Simulation summary

Calculations on NaHoSe2 in R-3m (temperature: 300, grain: 20) with DFT-r2SCAN yield a κ$_L$ along c at 300 K (r2SCAN-BTE) of 1.41 W/m-K.
Calculations on calcite-type ScBO$_3$ in R-3c, rhombohedral with r²SCANh yield a net magnetic moment μ of 0.00 Bohr magnetons per atom.
Calculations on the (102) surface of Sc3PtSi3 in Pnma with DFT-r2SCAN yield a surface energy σ of 1.66 J/m^2.
With r²SCAN+rVV10, we obtain for the (120) surface of Ag2HgSnS4 in Pmn21 (remark: perhaps lowered by a distortion) a surface energy σ of 0.32 J/m^2.
Calculations on the (001) face of Sc$_{10}$Tl$_4$O$_3$ in I4/mmm, tetragonal with DFT-r2SCAN yield an E$_{vac}$ − E$_F$ of 3.43 eV.
Calculations on the (100) face of Sc$_8$RuAg$_2$ in C2/m, monoclinic with DFT-r2SCAN yield an E$_{vac}$ − E$_F$ of 3.52 eV.
Calculations on Y4MnS7 in Cm with DFT-r2SCAN yield a density ρ of 3.99 g/cc, an energy relative to competing phases of 34 meV atom⁻¹ and a cohesive energy of the solid of 5.53 eV/atom. As measured, Y4MnS7 (monoclinic, Y5S7 type, C2/m) has a density of 4 g/cm³ (X-ray density).
Calculations on InAlSe$_3$ in P6$_1$, hexagonal with DFT-HSE06 yield a calculated band-gap energy of 2.63 eV.